First-principles data

disilicon dinitride oxide (Cmc2_1, No. 36), (V_O–H_i) defect complex, charge +1, Cs symmetry, atom: the defect's H, with 2 Si as neighbours by r2SCAN meta-GGA (remark: the H fills the vacancy) -> ∠(Si–H–Si) 160 °